First-principles data

a protonic defect bonded to O at the (010) 180° domain wall of ferroelectric orthorhombic HfO2 (space group Pca2₁) (DW type: locally Pbca with tetragonal pattern inverted and no polar-layer offset, charge: +1, defect position in nonpolar parent cell: (0.25, 0.75, 0.25), site: 3-fold O, DW area per defect: 53 Å², DW motion: O through the cation plane) was studied in r²SCAN on r²SCAN+rVV10 geometries (remark: not checked against measurements), where its barrier for the same area of wall without the defect equals 0.856 eV.
Within transition-state theory on rev-vdW-DF2//r²SCAN+rVV10, the reaction O-H* + HfI4 → O-HfI3* + HI at a full inhibitor layer of bis(dimethylamino)dimethylsilane (bound by SiMe2(NMe2)2 + H* → SiC4H12N* + C2H7N; 1.7 per nm²), less one molecule per cell, on a-HfO2 with a surface OH coverage of 6.7 per nm² (1.19 nm² supercell, gas pressure 10 Pa) (remark: not checked against measurements; one patch of a glass that a learned potential made; other bonds change too; with estimated vibrations) is found to have a Arrhenius activation energy of desorption of the gaseous product (250 °C) of 0.50 eV and a log10 of the rate constant of desorption of the gaseous product in s⁻¹ (250 °C) of 10.7.
Within ωB97M-V//ωB97X-D3(BJ), the gas-phase dissociative electron attachment e⁻ + SiH3(CH2Ph) → SiH2(CH2Ph) + H⁻ (remark: not checked against measurements) is found to have a thermochemical threshold energy at 0 K of 3.18 eV.
Within ωB97M-V//r²SCAN+rVV10, an atomic Cl adsorbate on dimer-reconstructed Si(100)-(2×1) carrying one F per dimer atom (areal density of adsorbates: 0.85 nm⁻²) (remark: not checked against measurements; a bond of the surface opens) is found to have an adsorption energy (negative if bound) of -2.37 eV and an adsorption energy (against half a free Cl2 molecule) of -1.12 eV.